{"formula": "CsY3Ru8Ge4Si2As2", "sg": "P4/mmm", "xc": "r2SCAN meta-GGA", "shear modulus G [GPa]": 51, "modulus of elasticity [GPa]": 129}
{"formula": "Na4BeGaGe4O12(OH)", "sg": "P1, triclinic", "xc": "r2SCAN meta-GGA", "shear modulus G [GPa]": 22, "modulus of elasticity [GPa]": 57}
{"formula": "Hf3ZrAsN4Te", "sg": "P3m1, trigonal", "xc": "r2SCAN meta-GGA", "shear modulus G [GPa]": 63, "modulus of elasticity [GPa]": 165}
{"formula": "CeThO4", "sg": "R-3m, rhombohedral", "xc": "GGA-PBEsol", "shear modulus G [GPa]": 86, "modulus of elasticity [GPa]": 226}
{"formula": "Li4Ta3Mo4Re3N16", "sg": "Amm2, orthorhombic", "xc": "r2SCAN meta-GGA", "shear modulus G [GPa]": 181, "modulus of elasticity [GPa]": 440}
{"formula": "HfTi2Mo3C6", "sg": "R3m", "xc": "r2SCAN meta-GGA", "shear modulus G [GPa]": 215, "modulus of elasticity [GPa]": 523}
{"formula": "Ra3ZnTe4", "sg": "Pnma, orthorhombic", "xc": "r²SCAN+rVV10", "shear modulus G [GPa]": 12, "modulus of elasticity [GPa]": 32}
{"formula": "Rb2Hf6N9", "sg": "R-3, rhombohedral", "xc": "r2SCAN meta-GGA", "shear modulus G [GPa]": 57, "modulus of elasticity [GPa]": 147}
{"formula": "BiInSn6Te8", "sg": "P4/mmm, tetragonal", "xc": "r2SCAN meta-GGA", "shear modulus G [GPa]": 28, "modulus of elasticity [GPa]": 69}
{"formula": "Ti2GeN", "sg": "P63/mmc, hexagonal", "xc": "r2SCAN meta-GGA", "shear modulus G [GPa]": 93, "modulus of elasticity [GPa]": 239}
{"formula": "Cu4Al3Te7", "sg": "Cmc21", "xc": "r2SCAN meta-GGA", "shear modulus G [GPa]": 23, "modulus of elasticity [GPa]": 61}
{"formula": "Ni8Ru", "sg": "I4/mmm", "xc": "r2SCAN meta-GGA", "shear modulus G [GPa]": 107, "modulus of elasticity [GPa]": 276}
{"formula": "InTiTaO6", "sg": "P312, trigonal", "xc": "r2SCAN meta-GGA", "shear modulus G [GPa]": 88, "modulus of elasticity [GPa]": 227}
{"formula": "ZnAl2Te2Se2", "sg": "C2, monoclinic", "xc": "r²SCAN+rVV10", "shear modulus G [GPa]": 25, "modulus of elasticity [GPa]": 61}
{"formula": "kagome iron monostannide", "sg": "P6/mmm, hexagonal", "xc": "r2SCAN meta-GGA", "shear modulus G [GPa]": 53, "modulus of elasticity [GPa]": 134}
{"formula": "Zr10ON10", "sg": "P1, triclinic", "xc": "r2SCAN meta-GGA", "shear modulus G [GPa]": 144, "modulus of elasticity [GPa]": 357}